Computed values

compound; symmetry; theory; result
TiMn2; No. 139; r²SCAN; "density of states within about 0.2 eV of the Fermi energy 0.691 states/eV per atom; mean magnitude of the group velocity on the Fermi surface 2.964 10⁵ m/s"
Ba2Al3Ag; R-3m; rVV10; density of states within about 0.2 eV of the Fermi energy 0.570 states/eV per atom